With r²SCAN+rVV10//rev-vdW-DF2, we obtain for the surface step Ru(acac)3* → Ru(CH3C(O)CHC(CH2)O)(acac)2* + H* on a slab of Ru(10-15) carrying 5.9 preadsorbed Si atoms per nm² (1.69 nm² cell, acac: acetylacetonate) (remark: the same calculation in rev-vdW-DF2 missed its lab check on clean surfaces' barriers; it binds differently on the clean surface) an E_TS(covered) − E_TS(clean), both relative to the gas phase of 4.03 eV.

With PBEsol, we obtain for vacancies created by randomly removing Si atoms in pentatitanium trisilicide (Ti5Si3) in P63/mcm (6.2 per 100 lattice sites, i.e. 17% of the Si sublattice, ferromagnetic initialization) (remark: relaxed without spin) a root-mean-square displacement of atoms from their ideal lattice positions of 0.12 Å and a max. principal strain vs. ideal crystal of equal volume, any cell, ±2 % points of 0.8 %.